crystal; system; method; remark; result
amorphous InGaZnO₄ generated with a cooling rate of 3 K/ps; "In atom (with a share of the trapped electrons; neighbours O at 2.12, 2.19, 2.20, 2.28 and 2.28 Å; nearest metal In at 2.96 Å; 2.07 Å from the defect) at an O vacancy holding one H (charge -1; as H on metal; the missing O was bonded to 3 In; nearest metals In at 1.6 Å, In at 2.1 Å, In at 2.2 Å, Ga at 2.9 Å and Ga at 3.5 Å)"; r2SCAN ΔSCF; "not checked against measurements; a learned potential made the glass; metals trap two of the electrons, and in HSE06 such forms are almost never as stable as charge +1; without the cell's charged background, about 0.2 eV higher per unit of positive charge"; In 3d core-level binding energy shift relative to the In average in the defect-free film -0.55 eV
N2O adsorbed on α-quartz SiO2(0001) with 9.7 geminal silanols per nm²; coverage 0.70 per nm², intact; r2SCAN+rVV10; -; "min. nonbonded d(O···Si), O in adsorbate, Si in surface 3.30 Å; largest N-O bond length change, adsorbed minus free molecule 0.003 Å; largest change in d(N–N) from the free to the adsorbed molecule -0.002 Å"